First-principles data

According to PBEsol, Zn₃Al₂Ge₃N₈ (Cmm2) (+1.5% biaxial strain in the (001) plane) has a D(E) averaged from about 0.4 eV below to about 0.4 eV above E_F of 0.022 states/eV per atom, an elastic strain energy of 3.332 meV/atom and a mean in-plane normal stress in the tension-positive convention of 3.288 GPa. According to r2SCAN, MnCoNi₂ (Pmmm) (-4.5% uniaxial strain along [001]) has a D(E) averaged from about 0.4 eV below to about 0.4 eV above E_F of 0.836 states/eV per atom and a maximum local spin moment of 3.623 μB. At the r2SCAN level, Zr3VTi4Si8 (Pmm2) shows a D(E) averaged from about 0.4 eV below to about 0.4 eV above E_F of 0.499 states/eV per atom. At the LDA level, Pt₈GeSi₃ (P2/m) (+1% biaxial strain in the (001) plane) shows a D(E) averaged from about 0.4 eV below to about 0.4 eV above E_F of 0.277 states/eV per atom. According to LDA, W₃MoSe₂Te₆ (Pm) (-1.5% biaxial strain in the (001) plane) has a D(E) averaged from about 0.4 eV below to about 0.4 eV above E_F of 0.279 states/eV per atom. At the rSCAN level, ZrTi₃Si₄ (Cmc2₁) shows a D(E) averaged from about 0.4 eV below to about 0.4 eV above E_F of 0.358 states/eV per atom. According to r2SCAN, ZrTi₃N₄ (Cmmm) (+3% uniaxial strain along [100]) has a D(E) averaged from about 0.4 eV below to about 0.4 eV above E_F of 0.398 states/eV per atom, an elastic strain energy of 11.37 meV/atom and an applied uniaxial stress (σ > 0 for tension) of 11.88 GPa. At the PBEsol level, AlNbC₂ (P6̄) shows a D(E) averaged from about 0.4 eV below to about 0.4 eV above E_F of 0.453 states/eV per atom.